Simulation summary

- 4H-carborundum, point defect Na_C, Wyckoff 2b site, 4-fold coordinated by Si, mean neighbour distance 1.88 Å: HSE06 distance between Na and its nearest neighbor Si in the +3 charge state 2.27 Å, displacement of Na from the lattice site in charge state +3 1.27 Å, distance between Na and its nearest neighbor Si in the +2 charge state 2.29 Å, displacement of Na from the lattice site in charge state +2 1.23 Å, distance between Na and its nearest neighbor Si in the +1 charge state 2.33 Å, displacement of Na from the lattice site in charge state +1 0.94 Å
- GeSi3 (space group P-4m2), point defect Na_Ge, chemically ordered alloy: r²SCAN (remark: this charge state isn't settled) distance between Na and its nearest neighbor Si in the -1 charge state 2.73 Å, displacement of Na from the lattice site in charge state -1 1.02 Å, distance between Na and its nearest neighbor Si in the -2 charge state 2.73 Å, displacement of Na from the lattice site in charge state -2 1.02 Å
- zinc-blende GeSi (space group F-43m), point defect Na_Ge: HSE06 distance between Na and its nearest neighbor Si in the -1 charge state 2.72 Å, displacement of Na from the lattice site in charge state -1 1.22 Å, distance between Na and its nearest neighbor Si in the -2 charge state 2.69 Å, displacement of Na from the lattice site in charge state -2 1.18 Å